First-principles data

PBEsol gives ZnSiN2 (space group R3m) (+1.5% biaxial strain in the (11-20) plane) an εzz (z normal to the (112̄0) plane) of -0.896 %.